crystal	symmetry	system	functional	remark	largest spin moment on one atom [μB]
VSeTe	-	sheet, +1% biaxial strain in its plane	r2SCAN	-	1.238
In2MnSnTe4	I-42m	+1.6% biaxial strain in the (001) plane	HSE06	-	4.399
Al4CrB10	P6/mmm	-	PBE	-	1.730
MnCdSe2	R3m	-	PBE	not the ground state	4.335